formula	symmetry	system	theory	remark	E_vac − EF [eV]
HgCdPCl	No. 160	two-dimensional (2D) nanosheet, 1 layer	LDA	doubtful: the k-mesh, or the interpolation on it, may be too coarse	4.54